First-principles data

Calculations on ScNi4Sb (space group F-43m) with PET-OMat-S (machine-learned potential) (remark: without LO-TO splitting) yield an ω_max(Γ) of 339 cm^-1.
With HISS, we obtain for Ti5Ir3 (space group P4/mmm) a volume of 15 Å^3/atom.
With DFT (LDA), we obtain for Ni2CuIn (space group Pmmm) a DOS within ~0.2 eV of E_F of 0.434 states/eV per atom, a mean Fermi velocity ⟨v_F⟩ of 5.056 10⁵ m/s and an energy difference ΔE with respect to the I4/mmm phase of 52.13 meV atom⁻¹.
Calculations on Ba2CoGa (space group R3m) (on the lattice of Ba2PtGa) with DFT-HSE06 yield a DOS within ~0.2 eV of E_F of 0.795 states/eV per atom.